Calculated properties

We ran PBEsol on rhombohedral MgYScHfO$_{6}$ (R3) and found that its mean electronic relative permittivity is 4.328, its long-wavelength refractive index (mean over directions) is 2.080 and its birefringence (extraordinary less ordinary index) is -0.045.
We ran r2SCAN+D3(BJ)-ATM on monoclinic InSbF$_{6}$ (C2/m) and found that its mean electronic relative permittivity is 2.593 and its long-wavelength refractive index (mean over directions) is 1.610.